Calculated properties

Task: estimate the r2SCAN+U+rVV10 shifted to the HSE06 gap result for triclinic CsPbVI$_{6}$ in P1.
Answer: refractive index at long wavelengths 2.27, electronic permittivity 5.16, refractive index at 589 nm 2.31, birefringence at long wavelengths 0.127, birefringence at 589 nm 0.330 and onset of direct absorption at 1 per μm 1.81 eV

Task: estimate the r²SCAN result for orthorhombic rubidium hexafluorozirconate (Rb$_{2}$ZrF$_{6}$) in Cmcm.
Answer: hole mass (along a) 14 m_e and hole mass (along c) 21 m_e

Task: estimate the r²SCAN result for tetragonal Ca$_{2}$Ni$_{3}$CuSi$_{4}$ in P-4m2.
Answer: bulk modulus 117 GPa

Q: What does r²SCAN give for orthorhombic AgAuSe in Cmcm?
A: The bulk modulus is 35 GPa.

Task: estimate the r²SCAN result for rhombohedral Ta$_{4}$Mo$_{3}$ in R-3m.
Answer: states at Fermi level with spin-orbit coupling 0.69 per eV per atom

Task: estimate the r2SCAN shifted to the HSE06 gap result for tetragonal YbY$_{2}$S$_{4}$ in I-42d.
Answer: refractive index at 589 nm (across c) 3.27 and refractive index at 589 nm (along c) 3.63

Task: estimate the r²SCAN result for tetragonal CaScZrPt$_{2}$ in I-4m2.
Answer: bulk modulus 103 GPa

Q: What does r²SCAN give for tetragonal ScCoRuP$_{2}$ in I-4m2?
A: The reflectance (450 nm) is 43 %, the reflectance (550 nm) is 46 %, the reflectance (633 nm) is 49 % and the reflectance (650 nm) is 49 %.